First-principles data

Formula	Symmetry	System	Theory	Maximum PF/τ at 300 K [×10¹⁰ W/(m K² s)]	Maximum PF/τ at 600 K [×10¹⁰ W/(m K² s)]	Maximum PF/τ at 900 K [×10¹⁰ W/(m K² s)]
BeLiN	P2₁/c, monoclinic	valence-band holes	r²SCAN with spin–orbit coupling	12	27	41